Calculated properties

[r2SCAN+rVV10] one Cr atom adsorbed on 2% biaxially tensile-strained free-standing pristine monolayer 1H-WSe₂, where it lands: Bader charge on the Cr atom = 0.49 e, Hirshfeld moment on Cr = 4.94 μ_B, total spin magnetic moment = 6 μ_B, shortest Cr–Se interatomic distance = 2.62 Å
[r²SCAN] cubic HfN in Fm-3m, Cr_Hf: Bader charge on Cr = 1.31 e, Cr site moment, m(Cr) = 3.14 μ_B, trace of the relaxation volume tensor = -2.1 Å³, d_min(Cr-N) = 2.19 Å
[r²SCAN] Mo3Si in Pm-3n, Cr migration by the interstitial mechanism: Bader charge on Cr in the most stable configuration = 0.05 e, m_Cr, lowest-energy state = 0 μ_B, relaxation volume in the lowest-energy state = 18.4 Å³, minimum Cr-Mo distance in the ground state = 2.20 Å, minimum Cr-Si distance in the ground state = 2.31 Å
[r²SCAN] orthorhombic ZrSi₂ in Cmcm, Cr interstitial migration, axes c < a < b: Bader charge on Cr in the most stable configuration = -0.13 e, m_Cr, lowest-energy state = 0 μ_B, relaxation volume in the lowest-energy state = 13.8 Å³, minimum Cr-Si distance in the ground state = 2.24 Å, minimum Cr-Zr distance in the ground state = 2.87 Å
[r²SCAN] orthorhombic Mo₂C in Pbcn, Cr diffusion via vacancies, on Mo's site, paired with a vacancy of Mo, axes a < c < b: Bader charge on Cr in the most stable configuration = 0.93 e, m_Cr, lowest-energy state = 2.27 μ_B, relaxation volume in the lowest-energy state = -6.4 Å³, minimum Cr-C distance in the ground state = 2.03 Å